According to HSE, Cu₂ZnCdGa₂S₆ in P1, No. 1 has a formation energy of -0.8 eV/atom.